crystal & system & theory & remark & l = 0 component of the spin population in the atom's PAW augmentation sphere [electrons] & α minus β p-electron population in the atom's PAW sphere [electrons] & d contribution to the atomic spin moment inside the PAW sphere [electrons] \\
\hline
amorphous InGaZnO4 of low density (5.53 g/cm³) & In atom (neighbours O at 2.08, 2.13, 2.14, 2.25, 2.27 and 2.36 Å; nearest metal Ga at 2.79 Å; 4.49 Å from the defect) at an O vacancy (charge +1; the missing O was bonded to 2 In and 2 Zn; nearest metals In at 1.9 Å, In at 2.2 Å, Zn at 2.4 Å, Zn at 3.1 Å and Zn at 3.6 Å) & LAK on r2SCAN geometries & a learned potential made the glass; this form is never the stable one in HSE06 & 0.003 & 0.000 & 0.001 \\